{"formula": "CsV7Cr2Sn7Sb4", "sg": "Cmmm", "xc": "r2SCAN+rVV10", "density [g/cm³]": 6.52, "energy above competing phases [meV/atom]": 58, "cohesive energy [eV/atom]": 3.89, "states at Fermi level [per eV per atom]": 0.41}
{"formula": "Ir2TcW", "sg": "Cmcm, #63", "xc": "r2SCAN, from the Fermi surface", "mean plasma frequency [eV]": 5.26}
{"formula": "Fe11V2O32P7", "sg": "P1, #1", "xc": "r2SCAN+U", "density [g/cm³]": 3.92}
{"formula": "NiLa2Si", "sg": "P21/m, #11", "xc": "r2SCAN meta-GGA", "mean surface energy of the equilibrium shape [J/m²]": 0.91, "share of the equilibrium shape on its main form of face [%]": 20, "flatness of the equilibrium shape": 1.01, "elongation of the equilibrium shape": 1.3, "sphericity of the equilibrium shape": 0.93, "formation energy of a 5 nm particle [eV per atom]": -0.406}
{"formula": "silver orthosilicate", "sg": "P42/n, #86", "xc": "r2SCAN meta-GGA", "electronic permittivity by r2SCAN": 5.31}
{"formula": "C12As4N12BrF31(100)", "sg": "P1, #1", "xc": "r2SCAN+rVV10", "surface energy [J/m²]": 0.1}
{"formula": "Ru3O3F8", "sg": "P4/mcc, #124", "xc": "r2SCAN meta-GGA", "magnetic moment [μB per atom]": 0.0}
{"formula": "SrLa2TaS6Cl", "sg": "P21", "xc": "r2SCAN meta-GGA", "shear modulus [GPa]": 20, "Young's modulus [GPa]": 51}
{"formula": "Cs6SiTeF8", "sg": "Fm-3m, #225", "case": "gap: G0W0", "xc": "the Bethe-Salpeter equation (on r2SCAN's bands)", "binding energy of the lowest singlet exciton by the Bethe-Salpeter equation [eV]": 0.596, "height of the first bright exciton above the lowest singlet [meV]": 58, "separation of the lowest singlet from the first that isn't dark [meV]": 58, "total oscillator strength of the first bright exciton [per nm³]": 1.54, "best-polarised oscillator strength of the first bright exciton [per nm³]": 1.5, "height of the lowest singlet exciton above the lowest triplet [meV]": 270.4}
{"formula": "Ga2CoMg(011)", "sg": "Pnma, #62", "xc": "r2SCAN meta-GGA", "remark": "on (011), next to Co", "energy of H2's fragments side by side in r2SCAN [eV]": -0.66}
{"formula": "AgZnBeAlTe4", "sg": "Pc", "case": "carriers: holes", "xc": "HSE06 hybrid DFT", "hole mass in HSE06, in the lightest direction [mₑ]": 0.36, "hole mass in HSE06, in the heaviest direction [mₑ]": 1.04, "assured density-of-states mass of the holes in HSE06 [mₑ]": 0.48, "complexity factor of the holes in HSE06": 0.9, "assured complexity factor of the holes in HSE06": 0.9, "least vertical distance from the holes' band to the next, near its edge, in HSE06 [eV]": 0.06}
{"formula": "ordered Ta0.25Nb0.75N", "sg": "P-6m2, #187", "case": "neutral N vacancy", "xc": "r2SCAN with the RPA's correction", "energy of a vacancy of the most electronegative element with the RPA's correction [eV]": 4.49}
{"formula": "Ba4MgAu5", "sg": "P21/m", "xc": "r2SCAN meta-GGA", "surface energy of the lowest termination of the easiest face [J/m²]": 0.35, "work function of the lowest termination of the easiest face [eV]": 2.18}
{"formula": "RbY3C5N10", "sg": "C2/c, #15", "xc": "r2SCAN meta-GGA", "magnetic moment [μB per atom]": 0.0}
{"formula": "KBaNbS4", "sg": "Pnma", "xc": "mBJ", "calculated excess of the least direct gap over the band gap in mBJ [eV]": 0.00}
{"formula": "Mo2NaO4F5", "sg": "Ama2, #40", "xc": "HSE06+D3", "calculated least direct gap [eV]": 5.42, "calculated band gap with spin-orbit coupling [eV]": 4.48, "density [g/cm³]": 3.65, "energy above competing phases [meV/atom]": 25}